First-principles data

Calculations on Ca2Si (Fm-3m) (carriers: holes) with HSE06 with spin-orbit coupling where it matters, averaged at 300 K, over all directions yield a HSE06 mean hole effective mass mh* of 2.55 m₀.